crystal	symmetry	case	theory	remark	result
ZrHfO₄	No. 7	Hf-site Co (Co_{Hf}), polar orthorhombic phase, Hf and Zr in alternate (001) planes, charge -2, spin 3/2, about C1 symmetry, nucleus: O with 1 Zr at 2.05 Å, 1 Hf at 2.07 Å and 1 Co at 2.08 Å, 2.08 Å from the atom with the most spin	r2SCAN on HSE06 geometries	-	¹⁷O C_Q 1.70 MHz; net spin within the atom's Voronoi cell 0.042 electrons
baddeleyite (ZrO₂)	-	pair made of Zr-site Ta and Zr-site Si (Ta_{Zr}–Si_{Zr}), charge 0, spin 1/2, about C1 symmetry, nucleus: O with 3 Zr at 2.08 to 2.14 Å, 2.79 Å from the atom with the most spin	r2SCAN on HSE06 geometries	this charge is never the stable one	¹⁷O C_Q 0.86 MHz; net spin within the atom's Voronoi cell 0.050 electrons
α-Al₂O₃	No. 167	Al-site Na (Na_{Al}), charge +1, spin 3/2, about C3 symmetry, nucleus: O with 4 Al at 1.87 to 2.03 Å, 2.17 Å from the atom with the most spin, mean of 3 alike	r2SCAN on HSE06 geometries	the ground state is unsure	¹⁷O C_Q -5.02 MHz; net spin within the atom's Voronoi cell 0.288 electrons
α-quartz SiO₂	No. 154	pair made of O-site S and Si-site Hf (S_{O}–Hf_{Si}), charge -1, spin 1/2, about C1 symmetry, nucleus: O with 2 Si at 1.60 to 1.64 Å, 3.46 Å from the atom with the most spin	r2SCAN on HSE06 geometries	this charge is never the stable one	¹⁷O C_Q -5.00 MHz; net spin within the atom's Voronoi cell 0.068 electrons
α-quartz GeO2	P3121	Al on Ge's site next to a vacancy of O, charge 0, spin 1/2, about C1 symmetry, nucleus: O with 2 Ge at 1.74 to 1.78 Å, 1.78 Å from the atom with the most spin	DD-PBE0 on HSE06 geometries	the sign means little, as η is near 1	¹⁷O C_Q -6.75 MHz
HfO2	Pca21	C on O's site next to Ti on Hf's site, charge +1, spin 1/2, on the O site with 3 Hf at a mean 2.10 Å, about C1 symmetry, nucleus: O with 1 C at 1.41 Å, 2 Hf at 2.18 to 2.42 Å and 1 Ti at 2.20 Å, 1.41 Å from the atom with the most spin	r2SCAN on HSE06 geometries	this charge is never the stable one; the electron may be partly the host's own	¹⁷O C_Q -6.53 MHz; net spin within the atom's Voronoi cell 0.085 electrons
MgO	No. 225	Mg-site Cr (Cr_{Mg}), charge 0, spin 2, about D4h symmetry, nucleus: O with 5 Mg at 2.05 to 2.11 Å and 1 Cr at 2.17 Å, 2.17 Å from the atom with the most spin, mean of 4 alike	r2SCAN on HSE06 geometries	-	¹⁷O C_Q -0.32 MHz; net spin within the atom's Voronoi cell 0.060 electrons
A-type La₂O₃	-	pair made of La-site Zr and La-site Al (Zr_{La}–Al_{La}), charge 0, spin 1/2, about Cs symmetry, nucleus: O with 1 Al at 1.84 Å, 1 Zr at 2.20 Å and 2 La at 2.49 Å, 2.2 Å from the atom with the most spin	r2SCAN on HSE06 geometries	this charge is never the stable one	¹⁷O C_Q -0.95 MHz; net spin within the atom's Voronoi cell 0.019 electrons
hafnon (HfSiO₄)	-	Hf-site Sb (Sb_{Hf}), charge 0, spin 1/2, about D2d symmetry, nucleus: O with 1 Si at 1.63 Å, 1 Sb at 2.15 Å and 1 Hf at 2.23 Å, 2.15 Å from the atom with the most spin, mean of 4 alike	DD-PBE0 on HSE06 geometries	this charge is never the stable one; the sign means little, as η is near 1	¹⁷O C_Q 4.09 MHz
ZrSiO₄	No. 141	pair made of Si-site P and O-site N (P_{Si}–N_{O}), charge -1, spin 1/2, about C1 symmetry, nucleus: O with 1 Si at 1.61 Å and 2 Zr at 2.19 to 2.20 Å, 2.2 Å from the atom with the most spin	PBEsol on HSE06 geometries	this charge is never the stable one; the sign means little, as η is near 1	¹⁷O C_Q -2.45 MHz